Simulation summary

a-In$_{0.77}$Zn$_{0.23}$O$_{1.385}$ by r²SCAN+rVV10 (remark: a learned potential made the glass) → harmonic specific heat at 100 K 0.176 J/(g K), harmonic specific heat at 150 K 0.253 J/(g K), harmonic specific heat at 200 K 0.310 J/(g K), harmonic specific heat at 250 K 0.351 J/(g K), harmonic specific heat at 300 K 0.380 J/(g K), harmonic specific heat at 400 K 0.415 J/(g K)
a-Ta$_{2}$O$_{5}$-La$_{2}$O$_{3}$-HfO$_{2}$ (30.5 mol% Ta$_{2}$O$_{5}$ and 25.8 mol% La$_{2}$O$_{3}$, balance HfO$_{2}$) by r²SCAN+rVV10 (remark: a learned potential made the glass) → harmonic specific heat at 100 K 0.136 J/(g K), harmonic specific heat at 150 K 0.194 J/(g K), harmonic specific heat at 200 K 0.238 J/(g K), harmonic specific heat at 250 K 0.270 J/(g K), harmonic specific heat at 300 K 0.294 J/(g K), harmonic specific heat at 400 K 0.324 J/(g K)
a-Te$_{71}$Se$_{18}$Ge$_{11}$ by r²SCAN+rVV10 (remark: a learned potential made the glass) → harmonic specific heat at 100 K 0.178 J/(g K), harmonic specific heat at 150 K 0.199 J/(g K), harmonic specific heat at 200 K 0.207 J/(g K), harmonic specific heat at 250 K 0.212 J/(g K), harmonic specific heat at 300 K 0.215 J/(g K), harmonic specific heat at 400 K 0.217 J/(g K)
amorphous W70B30 by DFT-r2SCAN (remark: a learned potential made the glass) → harmonic specific heat at 100 K 0.0973 J/(g K), harmonic specific heat at 150 K 0.123 J/(g K), harmonic specific heat at 200 K 0.140 J/(g K), harmonic specific heat at 250 K 0.152 J/(g K), harmonic specific heat at 300 K 0.160 J/(g K), harmonic specific heat at 400 K 0.171 J/(g K)